Calculated properties

Calculations on orthorhombic Tb₄GaSbS₉ in Aea2 with r2SCAN+rVV10, corrected for spin-orbit coupling (remark: 4f levels left out) yield a calculated bandgap energy of 2.5 eV. In the lab, it shows a band gap of 2.44 eV (orthorhombic).